Calculated properties

nitrided SiO2 on 4H-SiC(11-20), O atom (bonded to 2 Si at 1.64 Å with an angle of 123°; 5.8 Å from the defect's centre; 3.8 Å into the amorphous SiO2 from the other interface) at interstitial H (charge +1; 3.1 Å into the amorphous SiO2 from the interface) in a stack by HSE06 ΔSCF (remark: atoms' shifts narrowly missed their lab check; one small model of the interface) → O 1s binding energy shift relative to the average inside the defect-free amorphous SiO2 0.59 eV
hexagonal La2O3 (P-3m1), Sr_La–Si_La center, charge +1, spin 1/2, about C1 symmetry, nucleus: La with 7 O at 2.33 to 2.69 Å, 2.61 Å from the atom with the most spin by PBEsol on HSE06 geometries (remark: a lower, rearranged state exists) → site spin magnetisation (Voronoi-cell integration) 0.013 electrons
amorphous gallium-zinc oxide (1:1 Ga:Zn), Zn atom (bonded to 4 O; 3.46 Å from the defect) at interstitial H (charge -1; as H on metal; nearest metals Zn at 1.6 Å, Zn at 1.7 Å, Ga at 2.8 Å, Ga at 3.3 Å and Zn at 3.4 Å) by LAK on r2SCAN geometries (remark: such values missed their lab check; a learned potential made the glass; usually not the lowest form at this charge; includes a lasting rearrangement of the glass) → C_Q (e²qQ/h) of ⁶⁷Zn 24.6 MHz
bare bixbyite Y2O3(111), reaction Y* + CH3COOH(g) → Y(CH3COO)* + H* (on O) at a top Y atom (originally bonded to 5 O), 1.94 nm² cell by HSE06-D3(BJ)//r2SCAN+rVV10 (remark: not checked against measurements; a state may be metastable) → reaction energy for uptake of the ligand -2.76 eV